Simulation summary

bare C54-TiSi2(001), Mo atom (bonded to 6 C) of intact adsorbed Mo(CO)6, coverage 0.64 per nm²
functional: r2SCAN on r2SCAN+rVV10 geometries
remark: the thin slab distorts; the surface is metastable, as it has a lower form; at best metastable, as a reacted form is lower
Bader charge of Mo (ground state): 1.39 e
Bader charge of Mo (with the core hole, counting its charge): 1.04 e
adsorbate's gain of Bader electrons with the core hole (which overstates the charge transfer): 0.81

Mo_i in amorphous As2Se3, charge state +1, ground-state site in each structural model, averaged over models
functional: DFT-r2SCAN
remark: a learned potential made the glass; the guest binds to a flaw of the glass in some cells
Bader charge of Mo: 1.11 e
net spin moment: 1 μB

bare Mo(110) surface, surface Mo atom (bonded to 10 Mo, and to 2 C and Mo of the adsorbate; 0.2 Å above the adsorbate-free surface's top heavy atom; one of 3 alike) beside intact adsorbed Mo(C6H6)2, surface coverage 0.89 nm⁻²
functional: r2SCAN on r2SCAN+rVV10 geometries
remark: partly dissociated, with a bond stretched by over 18%
Bader charge of Mo (ground state): 0.23 e
Bader charge of Mo (with the core hole, counting its charge): -0.23 e

iridium oxide (space group P42/mnm, No. 136), interstitial Mo (Mo_i) diffusion
functional: DFT-r2SCAN
Bader charge of Mo (in the lowest state): 1.94 e
magnetic moment of Mo (in the lowest state): 0.78 μB
relaxation volume (in the lowest state): 12.9 Å³
shortest Mo-O distance (in the lowest state): 2.02 Å
shortest Mo-Ir distance (in the lowest state): 2.48 Å

an extra Mo atom in borophosphosilicate glass with three B and two P to 14 Si, charge 0, mean over cells' lowest sites
functional: DFT-r2SCAN
remark: the glass is a bond-switching model
Bader charge of Mo: 2.09 e
net spin moment: 0.0 μB

extra Mo atom in densified amorphous SiO2, charge state +1, ground-state site in each structural model, averaged over models
functional: DFT-r2SCAN
remark: the glass is a bond-switching model
Bader charge of Mo: 1.20 e
net spin moment: 4 μB

tungstenite (tungsten disulfide) (space group P63/mmc, No. 194), complex of an interstitial H atom and a Mo substitutional on W, 2H polytype, at the measured lattice, charge -1, atom: Mo with 6 S at 2.37 to 2.73 Å, part of the defect
functional: DFT-r2SCAN
Bader charge of Mo (ground state): 1.12 e

hydroxylated hexagonal La2O3(0001) (10.0 OH/nm²), Mo atom (bonded to 6 F, and to O of the surface) of intact adsorbed MoF6, surface coverage 0.83 nm⁻²
functional: r2SCAN on r2SCAN+rVV10 geometries
remark: one of several forms of this termination; the surface is metastable, as it has a lower form; a bond of the surface opens; a little less sure, as it converged slowly
Bader charge of Mo (with the core hole, counting its charge): 2.71 e
adsorbate's gain of Bader electrons with the core hole (which overstates the charge transfer): 0.81

Mo_i in amorphous Hf2Si2O5N2, charge state +2, ground-state site in each structural model, averaged over models
functional: DFT-r2SCAN
remark: a learned potential made the glass
Bader charge of Mo: 1.51 e
net spin moment: 3 μB